First-principles data

compound	space group	system	method	calculated minimum direct band gap [eV]
orthorhombic Tl3Cd2I7	Pbam	(010) slab, 22.1 Å thick	DFT-HSE06	2.666
orthorhombic SnGe5	Cmc21	-	DFT-HSE06	0.304
monoclinic SbTeSe	C2/m	-	HSE12s	0.772
tetragonal In2Se5	I4/m	(100) slab, 7.3 Å thick	DFT-HSE06	2.730